Calculated properties

r2SCAN with semicore states gives an O atom (bonded to 3 In and 1 Ga at 1.86 to 2.36 Å) in low-density non-crystalline InGaZnO4 (mass density 5.24 g/cm³) (quenched, defect-free, sample ID 5) (remark: such values missed their lab check; a learned potential made the glass) an electric quadrupole coupling constant C_Q of the O-17 nucleus of 2.29 MHz.